| Crystal | Space group | System | Theory | Remark | Result |
|---|---|---|---|---|---|
| the transition state of the gas-phase protolysis Rh(CH2CHCH2)3 + HI → Rh(CH2CHCH2)2I + CH3CHCH2 | - | singlet path | ωB97X-D3(BJ) | - | Rh-C distance (breaking bond) 2.14 Å; Rh-C Mayer bond order (breaking bond) 1.54; H-I distance (breaking bond) 2.03 Å; H-I Mayer bond order (breaking bond) 0.51; Rh-I distance (forming bond) 3.86 Å; Rh-I Mayer bond order (forming bond) 0.08 |
| Br atom elimination from SiFBr₂I upon gas-phase electron capture to leave the SiFBrI⁻ anion | - | - | B2GP-PLYP-D3(BJ)//ωB97X-D3(BJ) | not checked against measurements | thermochemical threshold energy at 0 K 0.84 eV |
| HNMe2 adsorbed on bare θ-TaN(0001), ending in Ta | - | coverage 1.12 per nm², intact | r2SCAN+rVV10 | the surface is metastable, as it has a lower form | shortest bond from adsorbate N to surface Ta 2.32 Å; largest change in C-N bond length on adsorption 0.026 Å; largest change in N-H bond length on adsorption 0.010 Å |
| YAG (Al₅Y₃O₁₂) | Ia3̄d, No. 230 | point defect Zr_Y | DD-RSH-CAM | this method missed its lab check | highest stable charge 1 e |
| CoCp2 adsorbed on bare AlN(10-10) | - | coverage 1.08 per nm², intact | rev-vdW-DF2//r2SCAN+rVV10 | not checked against measurements; partly dissociated, with a bond stretched by over 18%; a dense layer's value rather than a lone molecule's; at best metastable, as a reacted form is lower in r2SCAN+rVV10 | adsorption energy (negative if bound) -1.04 eV |
| gaseous TiFCl2⁺ | - | cation of: dichlorofluorotitanium | ωB97M-V//ωB97X-D3(BJ) | - | ground-state spin multiplicity 1 |
| P + Sb system (two neutral atoms in free space) | - | pair potential normalized to the Coulomb repulsion of the bare nuclei, lowest electronic state obtained | scalar-relativistic r2SCAN | not checked against measurements | screening function (0.25 Å apart) 0.184; screening function (0.3 Å apart) 0.148; screening function (0.35 Å apart) 0.119; screening function (0.45 Å apart) 0.0778; screening function (0.5 Å apart) 0.0643; screening function (0.6 Å apart) 0.0457 |
| SiOCH, modeled as methylated amorphous SiO₂ with 2.8 Si-CH₃ and 1.4 OH per nm² | - | reaction Mo(cht)(CO)3 → Mo(cht)(CO)2* + CO (Mo(cht)(CO)3 = tricarbonyl(cycloheptatriene)molybdenum), supercell area 1.45 nm², p_gas = 10 Pa | transition-state theory on rev-vdW-DF2//r2SCAN+rVV10 | this method missed its lab check on sticking probabilities; one patch of a glass that a learned potential made; the slab may have a lower form; with estimated vibrations | Arrhenius activation energy of the reaction from the adsorbed state (250 °C) 1.73 eV; log10 of the rate constant of the reaction from the adsorbed state in s⁻¹ (250 °C) -3.5; log10 of the reverse rate constant in s⁻¹ (250 °C) 11.7; log10 of the reaction probability per collision (250 °C) -16.1 |
| CuAl | C2/m | W on Cu's site, the 4i Cu site whose nearest neighbor is Al at 2.49 Å, cell with β = 125° | RPBE + defect scattering theory | not checked against measurements | residual resistivity in the dilute limit (averaged over directions) 36.6 μΩ cm per at.% |
| gaseous TaCl4 | - | - | PBE0-D3(BJ) | - | dipole moment 0.00 D; HOMO energy -5.84 eV; calculated HOMO-LUMO gap 2.72 eV; zero-point energy 12.6 kJ/mol; standard entropy at 298 K 382 J/(mol K); harmonic wavenumber of the strongest infrared band 406 cm-1 |
| gas-phase oxidative addition Rh(C2H4)(acac) + SiH4 → RhH(C2H4)(SiH3)(acac) | - | acac: acetylacetonate | PBE0-D3(BJ)//ωB97X-D3(BJ) | the same calculation in ωB97M-V missed its lab check on transition metals' reaction enthalpies; the bond is only partly broken in the product | reaction enthalpy at 298 K -157.9 kJ/mol |
| aqueous equilibrium [SiO2(C2H3O2)(OH)]²⁻ + C2H4O2 + H2O ⇌ [Si(C2H3O2)2(OH)4]²⁻ | - | ligand, in any protonation state: acetate | ωB97M-V/SMD//B3LYP-D4 with 12 explicit outer waters | not checked against measurements, and ωB97M-V/SMD's mean absolute error on binding constants is 1.8 log units | log10 of the equilibrium constant at 25 °C -1.8; standard Gibbs energy of reaction at 25 °C 10.2 kJ/mol |
| bare, unpassivated amorphous InGaZnO₄ | - | surface Ga atom (bonded to 3 O, and to W of the adsorbate; 1.8 Å below the adsorbate-free surface's top heavy atom) beside intact adsorbed W(CO)6, adsorbed at an areal density of 0.86/nm² | HSE06 ΔSCF on r2SCAN+rVV10 geometries | its lab check passed, but had no case like this; one small patch, and a learned potential made the glass; a bond of the surface opens | core-level Ga 2p3/2 binding-energy shift (relative to the substrate's own line) -0.04 eV |
| initially bare Cu(110), after adsorbing 1.4 Br per nm² | - | reaction 1/2 Br2(g) → Br(surface), 0.72 nm² cell | rev-vdW-DF2//r2SCAN+rVV10 | r2SCAN+rVV10 missed its lab check | mean reaction energy (from zero up to this coverage) -2.01 eV |
| amorphous Al2O3 with 7.2 OH per nm² | - | reaction Mo(CO)6 → Mo(CO)5* + CO at a full inhibitor layer of isopropanol (bound by iPrOH + OH* → C3H7O* + H2O; 3.6 per nm²), less one molecule per cell,, 1.11 nm² cell, gas at 10 Pa | transition-state theory on HSE06-D3(BJ)//r2SCAN+rVV10 | not checked against measurements; one patch of a glass that a learned potential made; the slab has a lower form; with estimated vibrations | log10 of the rate constant of the reaction from the adsorbed state in s⁻¹ (250 °C) -2.9 |
| monoclinic HfO₂ | P2₁/c, No. 14 | nearest-neighbor Hᵢ–Fᵢ pair, spin-polarized, total moment 1 μB at charge state -1 and 0 μB at charge state -2, not the lowest-energy structure but a metastable one at charge state -2 | r²SCAN | one charge is never the lowest (negative U); the pair isn't bound at some charges; one charge would lose its carrier to a band; such barriers missed their lab check, and real ones can be far lower | classical capture barrier from the configuration-coordinate curves (electron capture at charge -1) 0.32 eV |